First-principles data

AbbA CaB-stacked parallel CdBr2-on-InSe heterobilayer, sites labeled bottom to top, uppercase for anions and lowercase for cations, strained to the same lattice parameter / r2SCAN+rVV10 (remark: not checked against measurements) / stacking energy ΔE referenced to AbbA BcA 0.08 meV per unit cell / vdW gap d_vdW (atomic plane to atomic plane) 3.171 Å / electrostatic potential jump from the vacuum below to the vacuum above 69.9 mV / interlayer shear phonon frequency with the layers treated as rigid 12.9 cm-1 / rigid-layer LBM frequency 24.0 cm-1 / areal density of electrons transferred from the bottom to the top layer -1.98 ×10¹² cm⁻²
a parallel bilayer of CdI2-type PbCl2 on InSe in AbbA AbC stacking, sites lettered from the bottom, anions in capitals, strained to a common lattice / r2SCAN+rVV10 (remark: not checked against measurements) / stacking energy ΔE referenced to AbbA BcA 73.12 meV per unit cell / vdW gap d_vdW (atomic plane to atomic plane) 3.770 Å / electrostatic potential jump from the vacuum below to the vacuum above 21.4 mV
AbbA CaB-stacked parallel SnS2-on-GaS heterobilayer, sites labeled bottom to top, uppercase for anions and lowercase for cations, strained to the same lattice parameter / optB86b-vdW (remark: not checked against measurements; sensitive to the choice of valence shells) / stacking energy ΔE referenced to AbbA BcA 3.04 meV per unit cell / vdW gap d_vdW (atomic plane to atomic plane) 3.063 Å
AbbA CaB-stacked parallel HfS2-on-GaS heterobilayer, sites labeled bottom to top, uppercase for anions and lowercase for cations, strained to the same lattice parameter / r2SCAN+rVV10 (remark: not checked against measurements) / stacking energy ΔE referenced to AbbA BcA 10.81 meV per unit cell / vdW gap d_vdW (atomic plane to atomic plane) 3.165 Å / electrostatic potential jump from the vacuum below to the vacuum above 22.7 mV / interlayer shear phonon frequency with the layers treated as rigid 13.0 cm-1 / rigid-layer LBM frequency 29.7 cm-1 / areal density of electrons transferred from the bottom to the top layer -0.63 ×10¹² cm⁻²